Simulation summary

With r²SCAN+rVV10, we obtain for As3Cs6In (P2_1/m, no. 11) (for T = 300 K) a κL of 0.37 W/m-K, an isotopically pure lattice thermal conductivity of 0.37 W/m-K, a lattice thermal conductivity at a crystallite size of 100 nm of 0.33 W/m-K, a thermal diffusivity due to phonons of 0.35 mm²/s, an isochoric heat capacity per unit volume of 1.05 MJ/(m³ K) and a heat-capacity-weighted anharmonic phonon linewidth as a percentage of frequency of 4.7.

With r²SCAN+U+rVV10, we obtain for Cr2MnO8 (P-3, no. 147) (for T = 600 K) a lattice thermal conductivity (κl) along [100] of 3.6 W/m-K and a κL,b of 3.6 W/m-K.

Calculations on orthorhombic CdCu2GeSe4 (for T = 300 K) with r2SCAN yield a κL of 3.5 W/m-K, an isotopically pure lattice thermal conductivity of 3.5 W/m-K, a lattice thermal conductivity at a crystallite size of 100 nm of 1.6 W/m-K, a thermal diffusivity due to phonons of 2.1 mm²/s, an isochoric heat capacity per unit volume of 1.71 MJ/(m³ K) and a heat-capacity-weighted anharmonic phonon linewidth as a percentage of frequency of 3.5.

Calculations on MgNaO6WY (P2_1, no. 4) (for T = 600 K) with r2SCAN yield a lattice thermal conductivity (κl) along [100] of 2.6 W/m-K, a κL,b of 2.8 W/m-K and a c-axis lattice thermal conductivity of 2.2 W/m-K.

Calculations on δ-Al3Pd2 (for T = 300 K) with r2SCAN (remark: metallic, and in good metals electrons carry most of the heat; the lattice part leaves out scattering by electrons, so may be too high) yield a lattice thermal conductivity (κl) along [100] of 9.0 W/m-K, a κL,b of 9.0 W/m-K and a c-axis lattice thermal conductivity of 9.7 W/m-K.

Calculations on BaS6Sr5 (C2/m, no. 12) (for T = 600 K) with r²SCAN+rVV10 yield a κL of 3.2 W/m-K, an isotopically pure lattice thermal conductivity of 3.2 W/m-K, a lattice thermal conductivity at a crystallite size of 100 nm of 2.1 W/m-K, a thermal diffusivity due to phonons of 2.2 mm²/s, an isochoric heat capacity per unit volume of 1.45 MJ/(m³ K) and a heat-capacity-weighted anharmonic phonon linewidth as a percentage of frequency of 3.1.

Calculations on BaSr2CaTe4 (P2/m) (at 300 K) with r²SCAN+rVV10 yield a κL of 4.5 W/m-K, an isotopically pure lattice thermal conductivity of 4.6 W/m-K, a lattice thermal conductivity at a crystallite size of 100 nm of 3.0 W/m-K, a thermal diffusivity due to phonons of 4.1 mm²/s, an isochoric heat capacity per unit volume of 1.09 MJ/(m³ K) and a heat-capacity-weighted anharmonic phonon linewidth as a percentage of frequency of 1.5.

Calculations on FeO24P6Ti4 (P-1, no. 2) (for T = 600 K) with r²SCAN+U yield a κL of 1.7 W/m-K, an isotopically pure lattice thermal conductivity of 1.7 W/m-K, a lattice thermal conductivity at a crystallite size of 100 nm of 1.6 W/m-K, a thermal diffusivity due to phonons of 0.60 mm²/s, an isochoric heat capacity per unit volume of 2.83 MJ/(m³ K) and a heat-capacity-weighted anharmonic phonon linewidth as a percentage of frequency of 7.1.